Relaxed structures from a DFT study of Ga on In's site at the P core of the 30° Shockley partial in InP (F-43m)

They can include metastable forms and reference structures, such as a clean host or a free molecule. Learned potentials proposed many of the starting structures, and made any amorphous part.

The defect in the dipole's cell (GaIn287P288), relaxed in r2SCAN:
576
Lattice="22.3452 -20.4671 0.9988 21.172 20.4671 -0.9253 0 0 16.707" pbc="T T T"
P 13.007 9.786 -0.404
In 27.554 7.226 -0.256
P 27.526 9.786 -0.257
In 15.435 10.629 -0.274
In 29.922 10.663 -0.342
P 17.887 6.37 -0.226
P 25.147 6.378 -0.196
In 20.307 7.218 -0.191
P 20.283 9.775 -0.206
In 22.697 10.625 -0.202
P 15.468 13.191 -0.248
P 22.702 13.183 -0.162
In 17.893 14.042 -0.171
In 25.108 14.035 -0.198
In 25.219 3.821 -0.135
P 17.969 16.6 -0.076
P 25.142 16.591 -0.113
In 20.392 17.47 -0.054
In 15.826 0.394 0.039
In 22.939 0.415 0.024
In 27.995 -2.98 0.235
P 13.522 -0.642 0.153
Ga 13.544 -3.045 0.297
P 30.53 -7.23 0.392
P 32.976 -3.742 0.369
In 11.205 -6.521 0.481
In 32.95 -6.322 0.484
P 11.363 -3.992 0.478
P 8.764 -7.256 0.619
In 6.36 -3.007 0.739
In 35.417 -2.927 0.85
P 6.395 -0.442 0.874
In 4.061 0.469 0.996
P 42.965 -0.439 1.102
In 40.569 0.426 1.169
P 4.409 3.004 1.247
P 35.62 -0.395 1.281
In 6.86 3.835 1.306
P 6.923 6.39 1.422
In 35.926 3.887 1.519
P 9.972 -0.636 1.633
P 35.969 6.439 1.558
In 9.363 7.2 1.618
P 11.903 2.885 1.71
P 33.521 3.127 1.689
In 31.146 7.29 1.702
P 31.132 9.838 1.73
In 11.796 10.671 1.665
In 14.302 3.816 1.845
P 14.244 6.374 1.764
P 28.763 6.388 1.827
P 16.655 9.782 1.824
In 26.316 10.628 1.837
In 28.826 3.826 1.887
P 21.524 6.376 1.904
In 16.669 7.223 1.851
In 23.937 7.223 1.893
P 23.907 9.78 1.882
In 19.075 10.631 1.881
P 19.095 13.19 1.92
P 26.313 13.185 1.874
In 21.509 14.044 1.936
P 31.263 -0.454 1.978
P 19.181 2.974 1.954
P 26.427 2.969 1.957
In 21.595 3.821 1.968
P 21.573 16.603 2.03
In 23.984 17.468 2.001
P 24.173 -0.442 2.11
In 12.263 0.366 2.128
In 19.344 0.426 2.134
In 26.575 0.415 2.071
P 16.945 -0.426 2.189
P 19.53 -17.48 2.3
In 21.936 -16.618 2.252
P 22.005 -14.059 2.337
In 24.421 -13.21 2.343
In 21.993 -6.392 2.34
P 14.642 -3.799 2.285
P 21.923 -3.837 2.264
In 17.065 -2.979 2.277
In 24.338 -2.993 2.271
In 33.508 0.66 2.333
In 17.198 -13.189 2.399
P 24.444 -10.65 2.374
P 17.2 -10.633 2.427
In 19.609 -9.792 2.377
In 26.866 -9.806 2.418
P 19.581 -7.236 2.359
P 26.855 -7.247 2.386
In 14.739 -6.367 2.423
P 29.231 -3.84 2.357
In 31.652 -2.952 2.394
In 29.278 -6.397 2.461
In 10.008 -3.103 2.454
P 31.729 -10.69 2.562
In 12.375 -9.812 2.564
P 12.357 -7.26 2.607
P 34.164 -7.22 2.601
In 7.541 -6.432 2.714
In 36.599 -6.399 2.828
P 7.595 -3.882 2.765
In 7.824 0.431 2.805
P 36.66 -3.84 2.92
In 39.108 -3.007 3.019
P 2.977 -0.438 3.103
P 39.372 -0.458 3.239
In 0.588 0.437 3.164
In 36.98 0.375 3.351
P 8.139 2.93 3.377
P 37.099 2.96 3.572
In 10.603 3.705 3.737
P 10.59 6.294 3.725
In 34.773 7.272 3.663
In 32.379 3.987 3.805
P 32.344 6.517 3.794
In 13.002 7.209 3.834
P 13.008 9.783 3.772
In 29.926 10.658 3.831
In 27.556 7.236 3.916
P 27.525 9.792 3.918
In 15.433 10.636 3.902
P 15.457 13.199 3.929
P 15.528 2.97 3.973
P 30.035 2.967 3.963
In 17.954 3.818 4.029
In 25.216 3.821 4.037
P 17.889 6.374 3.952
P 25.151 6.378 3.978
In 20.309 7.223 3.987
P 20.289 9.781 3.97
In 22.703 10.634 3.974
P 22.72 13.194 4.013
In 17.883 14.042 4.011
In 25.13 14.052 3.977
In 30.122 0.387 4.106
P 22.813 2.969 4.063
P 17.948 16.6 4.114
P 25.207 16.615 4.056
In 20.369 17.465 4.127
P 27.73 -0.453 4.197
P 20.577 -0.437 4.208
In 15.662 0.427 4.24
In 22.973 0.417 4.189
P 23.132 -17.472 4.339
In 25.552 -16.611 4.343
In 20.699 -2.989 4.338
In 18.316 -16.625 4.397
P 25.629 -14.054 4.436
In 20.795 -13.207 4.431
P 23.205 -7.242 4.437
In 18.37 -6.389 4.446
P 18.289 -3.835 4.363
P 25.559 -3.846 4.379
In 13.479 -2.987 4.433
In 27.981 -2.995 4.42
P 13.225 -0.438 4.371
P 18.387 -14.061 4.475
In 28.054 -13.208 4.502
P 20.81 -10.646 4.464
P 28.091 -10.646 4.518
In 15.994 -9.779 4.518
In 23.225 -9.799 4.458
P 15.96 -7.222 4.5
In 25.625 -6.402 4.463
P 32.99 -3.73 4.544
P 13.6 -10.65 4.619
In 30.521 -9.799 4.63
P 30.534 -7.225 4.569
In 11.115 -6.359 4.67
In 32.954 -6.314 4.66
P 11.065 -3.768 4.683
P 8.734 -7.256 4.795
In 6.454 -3.001 4.896
In 35.458 -2.969 5.021
P 6.742 -0.44 4.998
In 4.297 0.428 5.137
In 33.594 0.653 5.131
P 42.884 -0.442 5.293
In 40.493 0.431 5.373
P 4.449 2.983 5.413
P 35.841 -0.471 5.484
In 6.887 3.817 5.463
P 6.935 6.379 5.584
In 35.952 3.897 5.677
P 35.976 6.447 5.74
In 9.37 7.198 5.783
In 11.797 10.673 5.84
P 11.845 2.882 5.927
P 33.565 3.105 5.862
P 14.232 6.36 5.947
In 31.138 7.296 5.901
P 31.127 9.84 5.912
In 14.275 3.796 6.035
In 28.813 3.829 6.03
P 28.756 6.389 5.999
In 16.659 7.218 6.027
P 16.651 9.778 5.998
In 26.311 10.62 6.015
P 19.191 2.976 6.129
P 26.416 2.968 6.13
In 21.603 3.821 6.144
P 21.527 6.376 6.079
In 23.939 7.22 6.066
P 23.903 9.776 6.059
In 19.073 10.628 6.056
P 19.098 13.186 6.092
P 26.301 13.175 6.058
In 21.513 14.045 6.106
P 31.469 -0.383 6.181
P 21.583 16.604 6.192
In 23.994 17.478 6.155
P 16.968 -0.435 6.285
P 24.144 -0.446 6.302
In 19.362 0.426 6.27
In 26.536 0.413 6.272
In 21.922 -16.613 6.431
P 21.909 -3.837 6.444
P 19.512 -17.476 6.478
P 21.999 -14.055 6.515
In 24.413 -13.198 6.521
P 19.572 -7.231 6.541
In 21.986 -6.392 6.52
P 14.701 -3.851 6.515
P 29.256 -3.817 6.531
In 17.095 -2.988 6.453
In 24.326 -2.997 6.45
In 17.203 -13.178 6.573
P 17.195 -10.621 6.606
P 24.444 -10.64 6.55
In 19.606 -9.787 6.556
In 26.868 -9.797 6.598
P 26.864 -7.236 6.563
In 14.755 -6.405 6.601
In 29.29 -6.38 6.637
In 31.68 -2.908 6.57
In 12.107 0.399 6.567
P 31.732 -10.692 6.735
In 12.373 -9.825 6.701
P 12.359 -7.276 6.697
P 34.163 -7.22 6.777
In 7.529 -6.451 6.905
In 9.933 -3.101 6.913
In 36.597 -6.402 7.018
P 7.535 -3.904 6.996
P 36.649 -3.844 7.128
In 39.089 -2.993 7.209
P 3.009 -0.427 7.19
In 7.685 0.447 7.231
In 0.612 0.437 7.279
P 39.312 -0.44 7.463
In 36.92 0.455 7.606
P 8.093 2.966 7.581
P 9.935 -0.629 7.742
P 37.099 3.011 7.762
In 34.759 7.282 7.841
In 10.564 3.742 7.944
P 10.578 6.32 7.909
P 13.008 9.79 7.949
In 32.364 3.902 7.953
P 32.351 6.456 7.961
In 12.999 7.218 8.012
In 29.907 10.64 8.012
P 15.556 2.977 8.145
P 29.997 2.999 8.128
P 17.895 6.389 8.127
In 27.549 7.216 8.098
P 20.286 9.783 8.148
P 27.513 9.773 8.097
In 15.437 10.632 8.08
P 15.47 13.193 8.106
In 30.176 0.451 8.211
P 22.811 2.966 8.245
In 17.969 3.838 8.199
In 25.218 3.816 8.218
P 25.142 6.372 8.158
In 20.315 7.228 8.162
In 22.699 10.629 8.151
P 22.702 13.185 8.192
In 17.894 14.044 8.183
In 25.107 14.035 8.155
P 25.136 16.591 8.24
P 27.781 -0.437 8.344
P 17.972 16.601 8.277
In 20.396 17.47 8.299
P 20.532 -0.432 8.395
In 15.861 0.444 8.391
In 22.937 0.413 8.378
P 23.14 -17.474 8.503
In 25.563 -16.614 8.5
In 20.693 -2.984 8.525
P 13.525 -0.481 8.497
In 18.328 -16.611 8.583
P 25.633 -14.057 8.6
In 20.796 -13.2 8.611
P 20.813 -10.641 8.641
In 23.227 -9.795 8.637
P 23.208 -7.237 8.613
In 18.357 -6.386 8.629
In 25.628 -6.394 8.638
P 18.284 -3.83 8.562
P 25.565 -3.838 8.553
In 13.551 -3.036 8.648
In 27.989 -2.982 8.588
P 18.388 -14.048 8.654
In 28.062 -13.222 8.668
P 28.093 -10.657 8.692
In 15.98 -9.787 8.705
P 15.948 -7.229 8.7
P 30.53 -7.232 8.746
P 32.976 -3.742 8.722
P 13.572 -10.628 8.799
In 30.521 -9.806 8.805
In 11.176 -6.571 8.836
In 32.95 -6.322 8.838
P 11.23 -4.054 8.844
P 8.737 -7.285 8.973
In 6.352 -3.006 9.092
In 35.417 -2.927 9.203
P 6.397 -0.442 9.227
In 4.063 0.469 9.349
P 42.965 -0.438 9.455
In 40.57 0.427 9.522
P 35.62 -0.394 9.634
P 4.41 3.004 9.601
In 6.862 3.833 9.661
P 6.924 6.389 9.776
In 35.926 3.888 9.873
P 35.968 6.44 9.913
P 9.979 -0.639 9.985
P 33.521 3.127 10.043
In 9.364 7.201 9.975
In 11.797 10.672 10.02
P 11.895 2.917 10.075
P 14.246 6.383 10.119
In 31.145 7.284 10.056
P 31.129 9.831 10.084
In 14.304 3.826 10.201
In 28.825 3.823 10.242
P 28.761 6.384 10.181
In 16.67 7.229 10.206
In 23.936 7.222 10.247
P 16.656 9.787 10.179
P 23.904 9.779 10.237
In 19.076 10.634 10.236
In 26.312 10.625 10.192
P 26.307 13.182 10.229
P 31.263 -0.455 10.332
P 19.183 2.976 10.308
P 26.425 2.967 10.311
In 21.596 3.821 10.323
P 21.524 6.376 10.258
P 19.096 13.192 10.275
In 21.511 14.045 10.291
In 26.573 0.412 10.425
P 21.576 16.604 10.386
In 23.988 17.468 10.359
P 16.945 -0.427 10.541
P 24.171 -0.443 10.464
In 12.247 0.406 10.501
In 19.345 0.427 10.489
In 21.936 -16.617 10.604
P 21.912 -3.835 10.624
In 24.33 -2.994 10.627
P 19.53 -17.479 10.651
P 22.005 -14.058 10.689
In 24.421 -13.209 10.695
P 24.443 -10.65 10.725
In 19.604 -9.788 10.732
P 19.575 -7.232 10.716
P 26.854 -7.247 10.738
In 21.988 -6.39 10.695
P 29.229 -3.84 10.709
In 17.094 -2.981 10.66
In 31.651 -2.952 10.747
In 33.508 0.66 10.686
In 17.195 -13.182 10.755
P 17.193 -10.624 10.787
In 26.865 -9.806 10.77
In 14.748 -6.398 10.806
In 29.278 -6.398 10.813
P 14.699 -3.841 10.785
In 9.968 -3.104 10.827
P 31.73 -10.69 10.917
In 12.373 -9.82 10.92
P 12.355 -7.27 10.961
P 34.165 -7.22 10.955
In 7.534 -6.436 11.069
P 7.566 -3.885 11.13
In 36.6 -6.399 11.182
In 7.828 0.429 11.158
P 36.661 -3.839 11.274
In 39.109 -3.007 11.372
P 2.978 -0.438 11.457
In 0.589 0.436 11.517
P 39.372 -0.458 11.592
In 36.98 0.374 11.704
P 8.139 2.928 11.733
P 37.098 2.96 11.925
In 34.773 7.271 12.019
In 10.6 3.712 12.109
P 10.588 6.299 12.087
P 32.344 6.516 12.149
P 13.007 9.783 12.128
In 32.379 3.987 12.16
In 13.003 7.209 12.191
In 29.925 10.656 12.184
P 15.526 2.969 12.326
P 30.035 2.967 12.317
P 17.888 6.373 12.306
P 25.15 6.378 12.333
In 20.308 7.222 12.341
In 27.555 7.235 12.27
P 20.289 9.781 12.324
P 27.524 9.791 12.272
In 15.432 10.636 12.258
In 22.703 10.633 12.329
P 15.457 13.199 12.284
In 25.13 14.052 12.334
P 22.812 2.968 12.419
In 17.953 3.816 12.382
In 25.215 3.82 12.392
P 22.72 13.194 12.368
In 17.883 14.042 12.365
P 25.208 16.615 12.419
In 22.971 0.416 12.544
In 30.122 0.387 12.46
P 17.948 16.6 12.468
In 20.369 17.465 12.481
P 27.731 -0.453 12.551
P 20.576 -0.439 12.564
In 15.66 0.424 12.592
P 23.132 -17.473 12.691
In 18.316 -16.625 12.749
In 25.552 -16.611 12.696
P 25.56 -3.847 12.731
In 20.698 -2.99 12.71
P 13.224 -0.441 12.728
P 18.387 -14.061 12.826
P 25.629 -14.054 12.788
In 20.795 -13.207 12.784
P 20.81 -10.647 12.816
In 23.225 -9.8 12.811
P 23.205 -7.242 12.789
In 18.369 -6.389 12.808
In 25.625 -6.402 12.816
P 18.288 -3.836 12.756
In 27.981 -2.996 12.772
In 28.054 -13.208 12.855
P 28.091 -10.646 12.871
In 15.993 -9.779 12.889
P 15.96 -7.222 12.892
P 30.534 -7.225 12.922
P 32.99 -3.73 12.896
In 13.477 -2.989 12.875
P 13.6 -10.652 12.977
In 30.521 -9.798 12.984
In 11.113 -6.361 13.022
In 32.954 -6.314 13.013
P 11.059 -3.77 13.039
P 8.732 -7.257 13.149
In 6.455 -3 13.27
In 35.458 -2.97 13.374
P 6.742 -0.439 13.352
In 4.296 0.428 13.491
In 33.594 0.653 13.484
P 42.884 -0.442 13.646
In 40.494 0.43 13.726
P 35.841 -0.471 13.837
P 4.447 2.983 13.767
In 6.885 3.818 13.817
P 6.934 6.38 13.939
In 35.952 3.895 14.031
P 35.977 6.445 14.095
In 9.367 7.201 14.142
P 33.565 3.104 14.216
In 11.796 10.673 14.194
P 11.849 2.853 14.29
P 14.23 6.35 14.302
In 31.139 7.3 14.255
P 31.128 9.844 14.266
In 14.27 3.784 14.391
In 28.814 3.831 14.384
P 21.526 6.374 14.433
P 28.757 6.392 14.353
In 16.656 7.211 14.382
In 23.938 7.22 14.421
P 16.65 9.773 14.352
P 23.905 9.777 14.414
In 19.072 10.624 14.41
In 26.314 10.622 14.37
P 19.097 13.184 14.446
P 26.306 13.177 14.413
P 31.47 -0.382 14.534
P 19.186 2.971 14.482
P 26.417 2.97 14.484
In 21.599 3.819 14.499
In 21.512 14.044 14.461
P 21.581 16.603 14.548
In 23.991 17.477 14.513
P 16.962 -0.44 14.638
In 19.357 0.422 14.626
In 26.537 0.415 14.626
P 24.146 -0.446 14.656
P 19.512 -17.478 14.829
In 21.922 -16.614 14.784
P 21.92 -3.839 14.804
In 17.059 -2.99 14.836
In 24.334 -2.996 14.806
P 21.999 -14.056 14.867
In 17.205 -13.185 14.928
In 24.414 -13.198 14.874
P 24.445 -10.641 14.902
In 19.61 -9.791 14.912
P 19.579 -7.236 14.897
P 26.865 -7.236 14.915
In 21.991 -6.394 14.876
P 29.258 -3.816 14.883
In 31.681 -2.907 14.923
In 12.122 0.359 14.942
P 17.201 -10.63 14.965
In 26.868 -9.797 14.951
P 12.358 -7.273 15.05
In 14.743 -6.377 14.983
In 29.291 -6.379 14.99
P 14.638 -3.811 15.017
P 31.731 -10.69 15.09
In 12.374 -9.822 15.057
P 34.162 -7.22 15.131
In 7.535 -6.447 15.26
In 9.967 -3.098 15.282
In 36.596 -6.402 15.372
P 7.563 -3.9 15.361
P 36.648 -3.845 15.482
P 3.008 -0.427 15.544
In 39.088 -2.993 15.562
In 0.611 0.437 15.633
In 7.679 0.452 15.585
P 39.313 -0.441 15.816
P 8.093 2.968 15.934
In 36.92 0.453 15.959
P 9.928 -0.623 16.101
P 37.1 3.009 16.115
In 34.76 7.282 16.194
In 10.569 3.732 16.296
In 32.365 3.903 16.307
P 10.578 6.313 16.262
P 32.352 6.458 16.315
In 12.998 7.213 16.365
P 15.537 2.936 16.5
P 29.998 3.001 16.482
In 30.177 0.452 16.564
P 22.812 2.968 16.598
In 17.951 3.814 16.553
P 20.534 -0.432 16.748
P 27.783 -0.436 16.697
P 23.139 -17.474 16.856
In 18.329 -16.616 16.937
In 25.561 -16.614 16.854
P 18.292 -3.833 16.915
P 25.573 -3.838 16.907
In 20.698 -2.984 16.878
P 18.391 -14.055 17.008
P 25.632 -14.056 16.954
In 20.799 -13.204 16.965
In 28.061 -13.221 17.022
P 28.092 -10.656 17.045
P 20.818 -10.645 16.995
In 23.231 -9.797 16.991
P 23.214 -7.24 16.967
In 18.362 -6.389 16.983
In 25.633 -6.394 16.992
In 15.983 -9.792 17.059
P 15.955 -7.235 17.054
P 13.574 -10.627 17.153
In 30.519 -9.804 17.159
